1. cassiterite (tin(IV) oxide), missing O atom (V_O), net magnetization 1 μB (q = +1), 0 μB (q = 0): DFT-r2SCAN (remark: such values missed their lab check) E(q = +1, Req of q = 0) − E(q = +1, Req of q = +1) 0.85 eV, Huang–Rhys factor in charge state +1, starting from the geometry of charge state 0 35, ħΩ (charge +1, +1/0 configuration coordinate) 18 meV, ħΩ (charge 0, +1/0 configuration coordinate) 19 meV, 0 K emission peak width (FWHM) for capture of a VBM hole by the 0 charge state 0.44 eV
2. ordered Hf0.5Zr0.5O2 in Pc, monoclinic, vacancy–vacancy complex (V_O–V_Zr), at an O site coordinated by 1 Hf and 2 Zr (mean distance 2.11 Å), magnetic moment 1 μB in charge state -1 and 0 μB in charge state -2: HISS (remark: one charge is never the lowest (negative U); such values missed their lab check) E(q = -1, Req of q = -2) − E(q = -1, Req of q = -1) 1.51 eV, Huang–Rhys factor in charge state -1, starting from the geometry of charge state -2 45, ħΩ (charge -1, -1/-2 configuration coordinate) 29 meV, E(q = -2, Req of q = -1) − E(q = -2, Req of q = -2) 1.63 eV, Huang–Rhys factor in charge state -2, starting from the geometry of charge state -1 47, ħΩ (charge -2, -1/-2 configuration coordinate) 31 meV
3. α-aluminum(III) oxide, Pt atom occupying an Al lattice site (Pt_Al), net magnetization 1 μB (q = -4), 0 μB (q = -5): DD-r2SCAN (remark: it has rearranged away from the named sites; one charge is never the lowest (negative U); the same atoms are lower as another defect; an unsure charge correction; such values missed their lab check) E(q = -4, Req of q = -5) − E(q = -4, Req of q = -4) 2.01 eV, E(q = -5, Req of q = -4) − E(q = -5, Req of q = -5) 2.52 eV
4. monoclinic zirconium(IV) oxide in P21/c, monoclinic, N atom occupying an O lattice site (N_O), O site, CN = 3 (Zr), d_avg = 2.09 Å, M = 0 μB (q = +3), 1 μB (q = +2), metastable at q = +2: DFT-HSE06 (remark: one charge is never the lowest (negative U); the spin is unsure; a lower electronic state was found; from an extrapolated curve; such values missed their lab check) E(q = +2, Req of q = +3) − E(q = +2, Req of q = +2) 4.16 eV
5. diamond cubic elemental silicon, Al–N complex (Al_Si–N_Si), net magnetization 0 μB (q = 0), 1 μB (q = -1): DD-r2SCAN (remark: such values missed their lab check) E(q = 0, Req of q = -1) − E(q = 0, Req of q = 0) 0.68 eV, Huang–Rhys factor in charge state 0, starting from the geometry of charge state -1 16, ħΩ (charge 0, 0/-1 configuration coordinate) 42 meV, E(q = -1, Req of q = 0) − E(q = -1, Req of q = -1) 0.23 eV, Huang–Rhys factor in charge state -1, starting from the geometry of charge state 0 11, ħΩ (charge -1, 0/-1 configuration coordinate) 20 meV
6. low quartz (silicon(IV) oxide), C–vacancy complex (C_Si–V_O), spin-polarized, total moment 1 μB at charge state +1 and 0 μB at charge state 0, not the lowest-energy structure but a metastable one at charge state 0: DFT-r2SCAN (remark: one charge is never the lowest (negative U); from an extrapolated curve; such values missed their lab check) E(q = +1, Req of q = 0) − E(q = +1, Req of q = +1) 3.09 eV
7. red copper oxide in Pn-3m, cubic, Cl atom occupying an O lattice site (Cl_O), spin-polarized, total moment 1 μB at charge state 0 and 0 μB at charge state -1, not the lowest-energy structure but a metastable one at charge state -1: DFT-HSE06 (remark: it has rearranged away from the named sites; one charge is never the lowest (negative U); such values missed their lab check) E(q = 0, Req of q = -1) − E(q = 0, Req of q = 0) 0.26 eV, Huang–Rhys factor in charge state 0, starting from the geometry of charge state -1 18, ħΩ (charge 0, 0/-1 configuration coordinate) 13 meV, E(q = -1, Req of q = 0) − E(q = -1, Req of q = -1) 0.24 eV, Huang–Rhys factor in charge state -1, starting from the geometry of charge state 0 20, ħΩ (charge -1, 0/-1 configuration coordinate) 11 meV
8. zinc-blende gallium monoarsenide in F-43m, cubic, Rh atom occupying a Ga lattice site (Rh_Ga), net magnetization 0 μB (q = +2), 1 μB (q = +1): DFT-r2SCAN (remark: one charge would lose its carrier to a band; such values missed their lab check) E(q = +2, Req of q = +1) − E(q = +2, Req of q = +2) 0.12 eV, Huang–Rhys factor in charge state +2, starting from the geometry of charge state +1 8.6, ħΩ (charge +2, +2/+1 configuration coordinate) 12 meV, E(q = +1, Req of q = +2) − E(q = +1, Req of q = +1) 0.13 eV, Huang–Rhys factor in charge state +1, starting from the geometry of charge state +2 9.0, ħΩ (charge +1, +2/+1 configuration coordinate) 13 meV
9. tetragonal germanium(IV) oxide, N atom occupying an O lattice site (N_O), net magnetization 0 μB (q = +3), 1 μB (q = +2): DD-r2SCAN (remark: it has rearranged away from the named sites; one charge is never the lowest (negative U); the same atoms are lower as another defect; a lower electronic state was found; such values missed their lab check) E(q = +3, Req of q = +2) − E(q = +3, Req of q = +3) 2.25 eV
10. carbon in Fd-3m, cubic, B interstitial (B_i), net magnetization 1 μB (q = 0), 0 μB (q = -1): HISS (remark: the same atoms are lower as another defect; may be a broken-symmetry spin state; it has rearranged away from the named sites; such values missed their lab check) E(q = 0, Req of q = -1) − E(q = 0, Req of q = 0) 0.41 eV, Huang–Rhys factor in charge state 0, starting from the geometry of charge state -1 8.0, ħΩ (charge 0, 0/-1 configuration coordinate) 51 meV, E(q = -1, Req of q = 0) − E(q = -1, Req of q = -1) 0.55 eV, Huang–Rhys factor in charge state -1, starting from the geometry of charge state 0 7.9, ħΩ (charge -1, 0/-1 configuration coordinate) 70 meV
11. disilicon dinitride oxide in Cmc21, orthorhombic, Sc atom occupying a Si lattice site (Sc_Si), net magnetization 2 μB (q = +1), 1 μB (q = 0): DFT-HSE06 (remark: from an extrapolated curve; such values missed their lab check) E(q = +1, Req of q = 0) − E(q = +1, Req of q = +1) 0.79 eV, Huang–Rhys factor in charge state +1, starting from the geometry of charge state 0 12
12. monoclinic HfO2 in P21/c, In on Hf's site next to interstitial H, net spin 0 μB at charge 0 and 1 μB at charge -1: HISS (remark: one charge is never the lowest (negative U); from an extrapolated curve; such values missed their lab check) E(q = -1, Req of q = 0) − E(q = -1, Req of q = -1) 1.05 eV, Huang–Rhys factor in charge state -1, starting from the geometry of charge state 0 28
13. 4H-carborundum in P63mc, hexagonal, complex of a Cl atom occupying a C lattice site and a vanadium atom occupying a Si lattice site, on the quasi-cubic site of C and the quasi-cubic site of Si, net spin 1 μB at charge +3 and 2 μB at charge +2: DFT-HSE06 (remark: such values missed their lab check) E(q = +3, Req of q = +2) − E(q = +3, Req of q = +3) 0.49 eV, Huang–Rhys factor in charge state +3, starting from the geometry of charge state +2 10, ħΩ (charge +3, +3/+2 configuration coordinate) 44 meV, E(q = +2, Req of q = +3) − E(q = +2, Req of q = +2) 0.49 eV, Huang–Rhys factor in charge state +2, starting from the geometry of charge state +3 10, ħΩ (charge +2, +3/+2 configuration coordinate) 43 meV
14. 2H-aluminium nitride, As atom occupying an Al lattice site (As_Al), net magnetization 1 μB (q = +1), 0 μB (q = 0): DD-r2SCAN (remark: one charge is never the lowest (negative U); such values missed their lab check) E(q = +1, Req of q = 0) − E(q = +1, Req of q = +1) 1.50 eV, E(q = 0, Req of q = +1) − E(q = 0, Req of q = 0) 1.50 eV
15. c-diindium trioxide, Te atom occupying an O lattice site (Te_O), net magnetization 0 μB (q = +4), 1 μB (q = +3): DFT-HSE06 (remark: it has rearranged away from the named sites; one charge is never the lowest (negative U); such values missed their lab check) E(q = +4, Req of q = +3) − E(q = +4, Req of q = +4) 1.20 eV, Huang–Rhys factor in charge state +4, starting from the geometry of charge state +3 51, ħΩ (charge +4, +4/+3 configuration coordinate) 20 meV, ħΩ (charge +3, +4/+3 configuration coordinate) 20 meV
16. rutile titanium(IV) oxide in P42/mnm, tetragonal, Mg atom occupying a Ti lattice site (Mg_Ti), net magnetization 1 μB (q = -1), 0 μB (q = -2): DFT-HSE06 (remark: one charge is never the lowest (negative U); depends on the cell's size; from an extrapolated curve; such values missed their lab check) E(q = -1, Req of q = -2) − E(q = -1, Req of q = -1) 1.29 eV, Huang–Rhys factor in charge state -1, starting from the geometry of charge state -2 39